{"formula": "monoclinic CrAlB₃", "sg": "No. 8", "case": "Ge_B (site 2 of 3), site fraction 1/18", "xc": "DFT-r2SCAN", "DOS within ~0.4 eV of E_F [states/eV per atom]": 0.239}
{"formula": "tetragonal RuPtNi₄Si₆", "sg": "No. 121", "xc": "WC", "DOS within ~0.4 eV of E_F [states/eV per atom]": 0.474}